First-principles data

[rev-vdW-DF2//r2SCAN+rVV10] (2×1)-reconstructed Si0.5Ge0.5(100) surface with each dimer atom capped by a single hydrogen atom, reaction Si-H* + Hf(NEtMe)4 → Si-Hf(NEtMe)3* + HNEtMe (ligand exchange on a hydrogen-ended surface), in-plane supercell area 1.22 nm² (remark: not checked against measurements; one random arrangement of the alloy): E_ads of the unreacted molecule (negative = bound) = -0.81 eV, net reaction energy including product desorption, from separated reactants to separated products = -0.14 eV, ΔE_rxn from the separated reactants to the separated products, at the most favourable site found = -0.29 eV, E(adsorbed products) − E(separated reactants), before desorption = -0.48 eV, desorption energy of the gas-phase product = 0.34 eV
[rev-vdW-DF2//r2SCAN+rVV10] fluorinated (-111) surface of monoclinic HfO2 with 18.3 F atoms per nm², ligand transfer F* + AlH(CH3)2 → H* + AlF(CH3)2, which hands H to a top Hf atom (originally bonded to 5 F and 3 O), 1.31 nm² slab cell (remark: not checked against measurements; the starting site has a lower form; the surface is metastable, as it has a lower form): adsorption energy E_ads prior to reaction, with negative values for exothermic adsorption = -1.50 eV
[rev-vdW-DF2//r2SCAN+rVV10] MgF2(110), ligand transfer F* + HCl → Cl* + HF, which hands Cl to a top Mg atom (originally bonded to 5 F), 1.58 nm² cell (remark: not checked against measurements): adsorption energy E_ads prior to reaction, with negative values for exothermic adsorption = -0.77 eV
[r2SCAN+rVV10] low-cristobalite SiO2(101) carrying 4.9 single silanol (≡Si–OH) sites per nm², etch step (*O)2SiF2 + CHF3(g) → (*O)SiF3 + *OCHF2 (CHF3 breaking the Si-O back bond; once the site has reacted with 1 HF), A_cell = 1.63 nm² (remark: not checked against measurements): adsorption energy ΔE_ads of the unreacted species (more negative = more strongly bound) = -0.30 eV, ΔE_rxn from isolated reactants to product = -0.09 eV, reaction energy from separated reactants to product at the most favorable site found = -0.21 eV
[HSE06-D3(BJ)//r2SCAN+rVV10] hydrogen-passivated (2×1) reconstruction of the silicon (001) surface, outside the reaction site, reaction Si2Cl6(g) → SiCl3* + SiCl3* (dissociative adsorption) at the two atoms of one dimer (bare Si and bare Si), in-plane supercell area 2.36 nm² (remark: not checked against measurements): E_ads of the unreacted molecule (negative = bound) = -0.83 eV, energy of reaction, from isolated reactants to product = -3.36 eV
[rev-vdW-DF2//r2SCAN+rVV10] clean (10-10) surface of GaN, reaction NH3(g) → NH2* + H* (dissociative adsorption; NH2 goes to the Al atom and H to the N atom) at two bonded surface atoms (bare Al and bare N), in-plane supercell area 1.32 nm² (remark: not checked against measurements): E_ads of the unreacted molecule (negative = bound) = -1.88 eV
[rev-vdW-DF2//r2SCAN+rVV10] β-Si3N4(0001) with 6.0 × 10¹⁴ NH2/cm² and 6.0 × 10¹⁴ NH/cm², etch step (*N)2(*NH)SiCl + H2O(g) → (*N)2SiCl(OH)···*NH2 (H2O adding across the Si-N back bond (to *NH)), A_cell = 1.50 nm² (remark: not checked against measurements): adsorption energy ΔE_ads of the unreacted species (more negative = more strongly bound) = -0.39 eV, reaction energy from separated reactants to product at the most favorable site found = 0.98 eV
[rev-vdW-DF2//r2SCAN+rVV10] otherwise hydrogen-covered 4H-SiC(000-1), reaction C2H4(g) → C2H4* (addition to dangling bonds; one C atom bonds to the bare site) at a bare C atom, neighbouring C atom carrying H, lateral cell area 0.98 nm² (remark: not checked against measurements): E_ads of the unreacted molecule (negative = bound) = -0.20 eV, energy of reaction, from isolated reactants to product = -0.78 eV
[ωB97M-V//r2SCAN+rVV10 with a CCSD(T) cluster correction] (2×1) phase of H-covered Ge(001), reaction Si3H8(g) + H* → SiH3* + Si2H6(g) (exchange with a surface group; the molecule's Si atom gives one of its own H atoms to the leaving group, and takes the surface's) at a surface Ge atom, in-plane supercell area 2.56 nm² (remark: not checked against measurements): E_ads of the unreacted molecule (negative = bound) = -0.60 eV, net reaction energy including product desorption, from separated reactants to separated products = -0.42 eV, E(adsorbed products) − E(separated reactants), before desorption = -0.77 eV, desorption energy of the gas-phase product = 0.35 eV
[rev-vdW-DF2//r2SCAN+rVV10] clean (10-10) surface of Al0.25Ga0.75N, reaction Ga(CH3)3(g) → Ga(CH3)2* + CH3* (dissociative adsorption; Ga(CH3)2 goes to the N atom and CH3 to the Ga atom) at two bonded surface atoms (bare Ga and bare N), in-plane supercell area 1.29 nm² (remark: not checked against measurements; one random arrangement of the alloy): E_ads of the unreacted molecule (negative = bound) = -1.47 eV, energy of reaction, from isolated reactants to product = -2.32 eV
[ωB97M-V//r2SCAN+rVV10] bare monoclinic ZrO2(-111), etch step *ZrF2 + *O + HF(g) → *ZrF2-F + *O-H (HF splitting its H-F bond; once the site has reacted with 2 HF), 1.33 nm² cell (remark: not checked against measurements): adsorption energy E_ads prior to reaction, with negative values for exothermic adsorption = -0.95 eV
[RPBE//r2SCAN+rVV10] hydroxylated wurtzite ZnO(0001) (5.6 bridging OH nm⁻²), reaction O-InMe2* + H2O → O-InMe(OH)* + CH4 (co-reactant's ligand exchange; following O-H* + InMe3 → O-InMe2* + CH4; the grafted In is bonded to one O and one OH of the surface), in-plane supercell area 1.08 nm² (remark: not checked against measurements; the polar slab has an unscreened field): E_ads of the unreacted molecule (negative = bound) = -0.63 eV, net reaction energy including product desorption, from separated reactants to separated products = -1.19 eV, ΔE_rxn from the separated reactants to the separated products, at the most favourable site found = -1.18 eV, E(adsorbed products) − E(separated reactants), before desorption = -0.92 eV, desorption energy of the gas-phase product = -0.27 eV
[rev-vdW-DF2//r2SCAN+rVV10] clean a-InGaZnO4 slab, reaction H2O → OH* + H* (dissociative adsorption), A_cell = 1.16 nm² (remark: not checked against measurements; one patch of a glass that a learned potential made): binding energy of the reactant to the surface (negative if bound) = -1.28 eV, reaction energy ΔEr with respect to the isolated reactants = -1.27 eV, reaction energy (from the separated reactants to the product, at the best site found) = -1.47 eV
[RPBE//r2SCAN+rVV10] fluorinated β-Ga2O3(010), with 2.9 terminal F and 8.7 bridging F per nm², etch step *GaF3 + HCl(g) → *GaF3-Cl + H (on 1 O) (HCl splitting its H-Cl bond), A_cell = 1.37 nm² (remark: not checked against measurements; the surface is metastable, as it has a lower form): adsorption energy ΔE_ads of the unreacted species (more negative = more strongly bound) = -0.02 eV, energy of the same dissociation (from the separated reactants to its lowest product found, which may be bonded otherwise than in the equation) = -0.37 eV
[r2SCAN+rVV10] clean Ir(111) surface, etch step O2(g) → O (on 1 Ir) + O (on 3 Ir) (O2 breaking its O-O bond), 1.02 nm² slab cell (remark: not checked against measurements): adsorption energy E_ads prior to reaction, with negative values for exothermic adsorption = -1.37 eV, reaction energy referenced to the separated reactants = -2.57 eV
[r2SCAN+rVV10] GaAs(110), with one OH on each top Ga and one H on each top As, etch step *AsH + HF(g) → F (on 1 Ga) + *AsH-H (HF splitting its H-F bond), 1.35 nm² slab cell (remark: not checked against measurements; the surface is metastable, as it has a lower form): adsorption energy E_ads prior to reaction, with negative values for exothermic adsorption = -0.89 eV, reaction energy referenced to the separated reactants = -0.07 eV
[r2SCAN+rVV10] adsorbate-free, SrO-terminated (001) slab of tetragonal SrTiO3, etch step *Sr + *OH + HCl(g) → *Sr-Cl + H2O(g) (HCl turning OH into H2O, with its Cl going to Sr; once the site has reacted with 1 HCl), 1.21 nm² slab cell (remark: not checked against measurements): adsorption energy E_ads prior to reaction, with negative values for exothermic adsorption = -0.71 eV, reaction energy ΔE = E(separated products) − E(separated reactants) = -0.93 eV, energy of the adsorbed products relative to the separated reactants, before desorption = -2.03 eV, desorption energy of the volatile product = 1.10 eV
[r2SCAN+rVV10] pristine rutile TiO2(110), etch step SOCl2(g) → Cl (on 1 Ti) + SOCl (on 1 O and 1 Ti) (SOCl2 breaking its S-Cl bond), 1.15 nm² slab cell (remark: not checked against measurements; sensitive to the slab's thickness): adsorption energy E_ads prior to reaction, with negative values for exothermic adsorption = -1.04 eV, reaction energy referenced to the separated reactants = -2.12 eV
[rev-vdW-DF2//r2SCAN+rVV10] H-covered GaN(0001), reaction GaH(g) + H* → GaH2* (insertion in a surface bond) at a surface Ga atom, H on three top atoms in four, 1.05 nm² cell (remark: not checked against measurements): E_ads of the unreacted molecule (negative = bound) = -2.40 eV, energy of reaction, from isolated reactants to product = -2.09 eV